With r2SCAN+rVV10, we obtain for a single Pt atom adsorbed on Mo(211) (remark: the program warned about an electronic state; the slab's magnetism may be an artefact) an adatom–surface-atom exchange energy of 0.730 eV.
With PBEsol, we obtain for a single Pt atom adsorbed on Ru(10-10) an adatom–surface-atom exchange energy of 0.523 eV.
Calculations on a single Sb atom adsorbed on Ag(100) with r2SCAN+rVV10 yield an adatom–surface-atom exchange energy of 0.456 eV.